Calculated properties

With the Bethe-Salpeter equation (on r2SCAN's bands), we obtain for Rb₅Li₈Mg₆H₈F₁₇ (#65) an energy of the first non-dark singlet exciton relative to the lowest singlet of 0.000 meV and an energy offset ΔE of the lowest optically bright exciton from the lowest singlet state of 0.000 meV.